Computed values

Task: estimate the PBEsol result for M'-YTaO4 [P2/c] (+1% biaxial strain in the (100) plane).
Answer: hole mass (harmonic mean over directions) 1.855 m_e, energy relative to the unstrained cell 1.852 meV/atom and mean in-plane stress, positive in tension 2.643 GPa

Task: estimate the r²SCAN+D3(BJ) result for ordered WS₁.₂₅Se₀.₇₅ [Pm, No. 6] ((001) plane strained biaxially by +2%).
Answer: hole mass (harmonic mean over directions) 0.649 m_e, energy relative to the unstrained cell 12.57 meV/atom and mean in-plane stress, positive in tension 5.237 GPa

Q: What does PBEsol give for YYbAl2O6 [P-3m1] (+3.6% shear strain between [1-100] and [0001]) (remark: 4f levels left out)?
A: The hole mass (harmonic mean over directions) is 1.152 m_e, the energy relative to the unstrained cell is 6.228 meV/atom and the shear stress is 4.836 GPa.

Q: What does PBE+D3(BJ) give for tetragonal BiOBr [P4/nmm, No. 129]?
A: The hole mass (harmonic mean over directions) is 1.019 m_e.